Calculated properties

Zn replacing In near the interface of an amorphous HfO₂ layer on amorphous In₂O₃, 3.1 Å into the amorphous In2O3 from interface 1 | TASK (remark: one site in one model; a metastable level in HSE06; the glass itself may hold the carrier; includes a wider rearrangement of the stack; the same calculation in HSE06 missed its lab check) | thermodynamic transition level ε(0/-1) relative to the valence band maximum of amorphous In₂O₃: 0.58 eV